First-principles data

Q: What does r2SCAN give for an O atom (bonded to 2 In and 1 Zn at 1.94 to 2.10 Å) (the lower in coupling of 2 such) in melt-quenched amorphous InGaZnO4 (quench rate 3 K/ps) (no defects, quench #3) (remark: such values missed their lab check; a learned potential made the glass)?
A: The ¹⁷O quadrupole coupling constant (C_Q) is 4.67 MHz and the EFG tensor asymmetry is 0.60.